Computed values

compound & space group & case & method & result \\
\hline
trigonal Zn2InSb2(11-20) & P-3m1 & 8.6 Å thick film & HSEsol+SOC & density of states within about 0.2 eV of the Fermi level 0.307 states/eV per atom \\
RhPdAs & - & (10-10)-oriented film, thickness ≈ 11 Å, indices referred to the ordered cell & HSE06 & calculated band gap 0.00 eV \\
LaZnC & C2/m & Cu substituting for Zn, 1 in 8 & HSE06 & density of states within about 0.4 eV of the Fermi level 0.574 states/eV per atom \\
monoclinic AsSe2 & C2/m & S incorporated on the Se sublattice (S_Se) (site 3 of 4), 1 of 24 replaced & PET-OMAD-S+D3(BJ) (machine-learned potential) & substitution energy -0.18 eV \\
orthorhombic MgScGaSe4 & P222 & - & SevenNet-0 (machine-learned potential) & bulk modulus 32 GPa \\
tetragonal MgZrRh(1 0 0) & P4/nmm & 9.7 Å thick film & LDA & density of states within about 0.2 eV of the Fermi level 0.641 states/eV per atom \\
monoclinic CuGaOS(0 0 1) & P21/c & 14.7 Å thick film & PBEsol & surface energy 0.66 J/m2 \\
tetragonal BaGaAlTe4 & P4/nbm & - & HSE06 & lattice constant a 8.591 Å; lattice constant c 6.740 Å; density 4.970 g/cm³; mean distance to the nearest neighbour 2.774 Å; shortest distance between two atoms 2.630 Å \\
monoclinic HfNb6Mo2(0 0 1) & C2/m & 9.3 Å thick film & HISS & density of states within about 0.2 eV of the Fermi level 0.644 states/eV per atom \\
orthorhombic Mg3SSe2(0 0 1) & Immm & 11.4 Å thick film & r2SCAN+D4 & calculated smallest direct gap 1.864 eV \\
orthorhombic Zn3WN4 & Pmn21 & Bi incorporated on the Zn sublattice (Bi_Zn) (site 2 of 2), 1 of 12 replaced & PET-OMat-S (machine-learned potential) & substitution energy 2.79 eV \\
cubic ScCo4Au & F-43m & neutral Co antisite on the Sc site (Co_Sc), 24-atom cell, chemical potentials of the pure elements & PET-OMat-S (machine-learned potential) & formation energy 2.51 eV \\
tetragonal BaGa4Al3 & P4/mmm & Zn incorporated on the Al sublattice (Zn_Al) (8-fold site), 16.7% Zn doping & r2SCAN & lattice constant a 4.663 Å; lattice constant c 7.826 Å; mean distance from the doped site to its 8 nearest neighbours 2.641 Å; change in volume per atom -1.401 % \\
cubic Ti4H3F5 & P-43m & - & SevenNet-0 (machine-learned potential) & formation energy -1.71 eV/atom \\
PtPdSi & Amm2 & (010) surface, 3.7 Å film & r2SCAN & density of states within about 0.2 eV of the Fermi level 0.416 states/eV per atom \\
orthorhombic Fe5CoPd3Pt & Pmm2 & - & PET-OMat-S (machine-learned potential) & formation energy -0.06 eV/atom \\